Simulation summary

| crystal | symmetry | system | functional | remark | equilibrium activation energy of diffusion by Pd vacancies, from its most stable site (Pd-rich) [eV] | equilibrium activation energy of diffusion by Pd vacancies, from its most stable site (Si-rich) [eV] |
|---|---|---|---|---|---|---|
| hexagonal Pd2Si | P-62m | dissolved Co, rich limits set by the pure elements or spontaneous vacancies, ignoring other compounds | r2SCAN | this method missed its lab check; this route is in doubt | 3.56 | 1.51 |